Task: estimate the r2SCAN meta-GGA result for NiAs-type CuSn in P63/mmc.
Answer: number of electrons in occupied 3d states per Cu atom 9.7, normalized first moment of the occupied Cu 3d projected density of states about EF -3.65 eV, number of electrons in occupied 5s states per Sn atom 1.6, normalized first moment of the occupied Sn 5s projected density of states about EF -7.27 eV, number of electrons in occupied 5p states per Sn atom 2.8 and normalized first moment of the occupied Sn 5p projected density of states about EF -3.32 eV

Q: What does r2SCAN meta-GGA give for Pb2(C2O4)Cl2 in C2/m?
A: The electron effective mass along b is 1.6 mₑ and the electron effective mass along a is 4.4 mₑ.